DFT results

Compound	Method	Remark	Electronic energy change of the reaction, ΔE [eV]	Gibbs free energy of reaction at 200 °C and 1 bar partial pressure of each gas [eV]	Gibbs free energy of reaction at 300 °C and 1 bar partial pressure of each gas [eV]	Gibbs free energy of reaction at 400 °C and 1 bar partial pressure of each gas [eV]
the reaction Ti(CH3CH(CH3)O)4(g) + 1/2 [AlI3]2(g) + 7/2 H2(g) → TiAl(s) + 4 CH3CH(CH3)OH(g) + 3 HI(g)	optB88-vdW//rev-vdW-DF2	this method missed its lab check, putting depositions too far uphill	7.32	5.81	5.46	5.12